Simulation summary

Compound; Symmetry; Case; Functional; HSE06-calculated single-axis √⟨u²⟩ of Cu at T = 0 K [Å]; HSE06-calculated single-axis √⟨u²⟩ of Cu at T = 298 K [Å]
orthorhombic Cu1 K1 S2; Cmcm, #63; element: Cu; harmonic phonons in HSE06 (as a correction to r2SCAN's); 0.0497; 0.145